Calculated properties

Q: What does HSE06 give for Ca on Al's site next to Hf on Al's site in alpha-Al2O3 [R-3c] (charge +1, spin 1/2, about C1 symmetry, nucleus: O with 4 Al at 1.87 to 2.18 Å and 1 O at 2.12 Å, with the most spin)?
A: The p contribution to the site's PAW-sphere spin magnetisation is 0.415 electrons.

Task: estimate the HSE06 result for Cd on Ga's site in wurtzite GaN [P63mc] (charge 0, spin 1/2, about Cs symmetry, nucleus: N with 3 Ga at 1.94 to 1.95 Å and 1 Cd at 2.26 Å, with the most spin).
Answer: p contribution to the site's PAW-sphere spin magnetisation 0.377 electrons

Q: What does HSE06 give for a C–Zr defect pair (C_O–Zr_Hf) in o-hafnium oxide [Pca2_1] (charge -1, spin 1/2, on the O site with 4 Hf at a mean 2.18 Å, about C1 symmetry, nucleus: O with 3 Hf at 2.14 to 2.22 Å and 1 Zr at 2.27 Å, 2.53 Å from the atom with the most spin) (remark: this charge is never the stable one; the electron may be partly the host's own)?
A: The p contribution to the site's PAW-sphere spin magnetisation is 0.041 electrons.

Task: estimate the HSE06 result for Zr on Al's site next to interstitial N in wurtzite AlN [P63mc] (charge -1, spin 1/2, about C1 symmetry, nucleus: N with 4 Al at 1.82 to 1.96 Å, 4.5 Å from the atom with the most spin) (remark: this charge is never the stable one).
Answer: p contribution to the site's PAW-sphere spin magnetisation 0.039 electrons

Q: What does HSE06 give for a W atom occupying a Zr lattice site (W_Zr) in monoclinic zirconia [P2_1/c] (charge -1, spin 3/2, about C1 symmetry, nucleus: O with 3 Zr at 2.14 to 2.25 Å and 1 W at 2.15 Å, 2.15 Å from the atom with the most spin)?
A: The p contribution to the site's PAW-sphere spin magnetisation is 0.012 electrons.

Task: estimate the HSE06 result for a Ga–Sc defect pair (Ga_Hf–Sc_Hf) in ordered Hf0.5Zr0.5O2 [Pc] (polar orthorhombic phase, Hf and Zr in alternate (001) planes, charge -1, spin 1/2, about C1 symmetry, nucleus: O with 1 Ga at 2.00 Å, 1 Zr at 2.34 Å and 1 Sc at 2.41 Å, with the most spin) (remark: this charge is never the stable one).
Answer: p contribution to the site's PAW-sphere spin magnetisation 0.674 electrons

Q: What does HSE06 give for a Pd atom occupying a Ga lattice site (Pd_Ga) in beta-gallium oxide (charge 0, spin 1/2, on the Ga site with 6 O at a mean 2.00 Å, about C1 symmetry, nucleus: O with 2 Ga at 1.83 to 1.84 Å and 1 Pd at 2.00 Å, 2.0 Å from the atom with the most spin)?
A: The p contribution to the site's PAW-sphere spin magnetisation is 0.004 electrons.